DFT results

[DFT (LDA)] TlSbO₂ (P4mm, No. 99), zinc dopant on a thallium site, -2.25% biaxial strain in the (001) plane (indexed on the ordered cell), 25% Zn doping (remark: doubtful: the moment doesn't fit the electron count, so bands are partly filled on this k-mesh): net spin magnetic moment per cell = 0.567 μB, largest local spin magnetic moment μ_spin = 0.033 μB